Q: What does DFT (r2SCAN) give for La₆AsS₅ [C2/m, no. 12]?
A: The formation energy is -2.35 eV atom⁻¹.

Task: estimate the DFT (r2SCAN) result for Cs2Sn2O3 [R-3m].
Answer: formation energy -1.56 eV atom⁻¹

Q: What does DFT (r2SCAN) give for Ba7LaIn4Ta4O24 [P-42m]?
A: The formation energy is -2.94 eV atom⁻¹.

Q: What does r2SCAN+D4 give for BiGeTe₂I [R3m, no. 160]?
A: The formation energy is -0.22 eV atom⁻¹.

Task: estimate the DFT (r2SCAN) result for RhSnSb [F4̄3m, no. 216].
Answer: formation energy -0.35 eV atom⁻¹

Task: estimate the DFT (r2SCAN) result for Ta6Nb5V3B8C8 [Cm].
Answer: formation energy -0.77 eV atom⁻¹

Task: estimate the DFT (r2SCAN) result for Y₂Se₃ [Ia3̄, no. 206].
Answer: formation energy -2.18 eV atom⁻¹

Q: What does DFT (r2SCAN) give for ScZr₃N [Pm3̄m, no. 221]?
A: The formation energy is -0.77 eV atom⁻¹.

Task: estimate the r2SCAN+U result for Zn₂CoTa₂O₈ [C2/c, no. 15].
Answer: formation energy -2.46 eV atom⁻¹

Task: estimate the DFT (r2SCAN) result for Co₁₅IrPt₅₆ [Cm, no. 8].
Answer: formation energy -0.10 eV atom⁻¹

Task: estimate the r2SCAN+rVV10 result for CsYTe₄ [I4/mcm, no. 140].
Answer: formation energy -1.13 eV atom⁻¹

Q: What does DFT (r2SCAN) give for Sr₂Zr₂V₂O₁₁ [R32, no. 155]?
A: The formation energy is -3.17 eV atom⁻¹.

Task: estimate the r2SCAN+U result for LiLa₂MoO₆ [P2₁/c, no. 14].
Answer: formation energy -3.03 eV atom⁻¹

Q: What does r2SCAN+rVV10 give for CsTa₈Ru₄S₂ [Cmcm, no. 63]?
A: The formation energy is -0.45 eV atom⁻¹.

Q: What does DFT (r2SCAN) give for CrBO3 [R-3c]?
A: The formation energy is -2.52 eV atom⁻¹.

Q: What does DFT (r2SCAN) give for Cu6Sn5 [C2/c]?
A: The formation energy is 0.02 eV atom⁻¹.
Measurements on it find a formation enthalpy of -77.4 kJ/mol (η', 298 K).

Q: What does DFT (r2SCAN) give for PdSc₄Ge₃O₁₄ [R3̄m, no. 166]?
A: The formation energy is -2.59 eV atom⁻¹.

Q: What does r2SCAN+rVV10 give for BPS₄ [P2₁, no. 4]?
A: The formation energy is -0.37 eV atom⁻¹.

Task: estimate the DFT (r2SCAN) result for Co₂AsP₃ [P2₁, no. 4].
Answer: formation energy -0.45 eV atom⁻¹

Q: What does r2SCAN+rVV10 give for Bi₃AsSe₃ [P2₁/m, no. 11]?
A: The formation energy is -0.27 eV atom⁻¹.

Q: What does DFT (r2SCAN) give for OsSi₂ [Cmce, no. 64]?
A: The formation energy is -0.48 eV atom⁻¹.
Experiment gives it a formation enthalpy of -114.7 kJ/mol.

Task: estimate the r2SCAN+rVV10 result for AgGa₁₅O₁₆F₁₆ [P2, no. 3].
Answer: formation energy -2.35 eV atom⁻¹

Q: What does DFT (r2SCAN) give for RhPdCu2ZnAl3 [R3m]?
A: The formation energy is -0.59 eV atom⁻¹.

Q: What does r2SCAN+rVV10 give for Li₇BiS₂ [I4₁md, no. 109]?
A: The formation energy is -1.11 eV atom⁻¹.

Q: What does DFT (r2SCAN) give for HfMo₇ [C2/m, no. 12]?
A: The formation energy is -0.03 eV atom⁻¹.

Task: estimate the r2SCAN+rVV10 result for CsRbHf₄Zr₄N₁₀ [Pmc2₁, no. 26].
Answer: formation energy -1.76 eV atom⁻¹

Task: estimate the DFT (r2SCAN) result for LaPb₆Bi [Fm3̄m, no. 225].
Answer: formation energy -0.21 eV atom⁻¹

Task: estimate the DFT (r2SCAN) result for LiDyO₂ [P2₁/c, no. 14].
Answer: formation energy -3.18 eV atom⁻¹

Q: What does DFT (r2SCAN) give for WB₆O₁₂ [R3̄, no. 148]?
A: The formation energy is -2.44 eV atom⁻¹.

Q: What does DFT (r2SCAN) give for Re₂₃OsAl₂₄Si₂₄ [Amm2, no. 38]?
A: The formation energy is -0.47 eV atom⁻¹.

Q: What does DFT (r2SCAN) give for Ca₃Au₂O₄ [C2/m, no. 12]?
A: The formation energy is -2.13 eV atom⁻¹.

Q: What does hybrid DFT (HSE06) give for Sr₃GeO [P6₃/mmc, no. 194]?
A: The formation energy is -1.41 eV atom⁻¹.